r2SCAN+rVV10 predicts that a Mn atom (in C5H5Mn; bonded to 5 C, and to 2 O of the surface) of the adsorbed product of the step O-H* + MnCp2 → O-Mn(C5H5)* + CpH on (101) surface of α-cristobalite SiO2 with a single-silanol density of 4.9 nm⁻² (adsorption density 0.61 nm⁻²) (remark: the product may have lower forms) has a min. Mn-C bond distance of 2.33 Å, a Mn-C bond length (max) of 2.39 Å, a d_min(Mn_ads–O_surf) of 1.94 Å, a longest adsorbate–surface Mn–O bond of 2.31 Å and a Δz above the uppermost heavy atom of the adsorbate-free surface of 0.9 Å.